{"compound": "HfMnCoPt", "space_group": "Pmmm", "system": "(001) biaxial strain, ε = +0.5%", "method": "r2SCAN", "total magnetic moment per atom [μB/atom]": 1.00}
{"compound": "Hf₃V₂O₁₀", "space_group": "R3̄m", "method": "OFR2", "total magnetic moment per atom [μB/atom]": 0.13}
{"compound": "MnCu₁₄Sn", "space_group": "P4/mmm", "method": "HSE06", "total magnetic moment per atom [μB/atom]": 0.29}
{"compound": "Rb2CoF6", "space_group": "Fm-3m", "system": "-1.2% uniaxial strain along [001]", "method": "r2SCAN", "total magnetic moment per atom [μB/atom]": 0.56}
{"compound": "Ru3CoCu6Al2", "space_group": "Cm", "method": "HSE06", "total magnetic moment per atom [μB/atom]": 0.34}
{"compound": "NbNi₇", "space_group": "Fm3̄m", "method": "PBEsol", "remark": "doubtful", "total magnetic moment per atom [μB/atom]": 0.11}
{"compound": "CsReCl₆", "space_group": "R3̄m", "system": "at 3 GPa", "method": "TASK", "total magnetic moment per atom [μB/atom]": 0.25}
{"compound": "Sr2CaRuO6", "space_group": "I4/m", "system": "-2.4% biaxial strain in the (001) plane, other dimensions held", "method": "LDA", "total magnetic moment per atom [μB/atom]": 0.16}